Computed values

Q: What does optB88-vdW give for ordered Mg$_{0.5}$Cd$_{0.25}$Zn$_{0.25}$Te(11$\bar{2}$0) (space group R3m, rhombohedral) (d$_{slab}$ = 6.7 Å) (remark: doubtful: it includes the strain energy of another functional's geometry)?
A: The specific surface energy is 0.44 J m-2.

Task: estimate the hybrid DFT (HSE06) result for MgIn$_4$Ga$_4$(001) (space group I4/mmm, tetragonal) (d$_{slab}$ = 9.4 Å) (remark: doubtful: it includes the strain energy of another functional's geometry).
Answer: specific surface energy 0.37 J m-2

Task: estimate the DFT (r2SCAN) result for SrGeF$_6$(11$\bar{2}$0) (space group R$\bar{3}$m, rhombohedral) (d$_{slab}$ = 3.6 Å).
Answer: specific surface energy 0.31 J m-2

Q: What does AM05 give for the (110) surface of Pt3Au (space group Pmmm) (9.1 Å film) (remark: doubtful: it includes the strain energy of another functional's geometry)?
A: The specific surface energy is 1.84 J m-2.